Calculated properties

Within a fit to the RPA's screening (on r2SCAN's bands), monoclinic BaGeSi [P21/m, monoclinic] is found to have a reciprocal screening length of 1.16 Å⁻¹.
Within a fit to the RPA's screening (on r2SCAN's bands), triclinic PbC2NH8I2Br [P1, triclinic] is found to have a reciprocal screening length of 1.10 Å⁻¹.
Within a fit to the RPA's screening (on r2SCAN's bands), tetragonal zinc cyanamide (ZnCN2) [I-42d, tetragonal] is found to have a reciprocal screening length of 1.33 Å⁻¹.
SrSc2O4 [Cmcm] was studied in a fit to the RPA's screening (on r2SCAN's bands), where its reciprocal screening length equals 1.44 Å⁻¹.
Within a fit to the RPA's screening (on r2SCAN's bands), rhombohedral SrZr(BO3)2 [R-3, rhombohedral] is found to have a reciprocal screening length of 1.42 Å⁻¹.
siliceous ferrierite (silicon dioxide) [Immm, orthorhombic] was studied in a fit to the RPA's screening (on r2SCAN's bands), where its reciprocal screening length equals 1.25 Å⁻¹.
Within a fit to the RPA's screening (on r2SCAN's bands), rhombohedral Tl3SbS3 [R3m, rhombohedral] is found to have a reciprocal screening length of 1.19 Å⁻¹.
tetragonal Al2SiAs2Se2 [P-42m, tetragonal] was studied in a fit to the RPA's screening (on r2SCAN's bands), where its reciprocal screening length equals 1.20 Å⁻¹.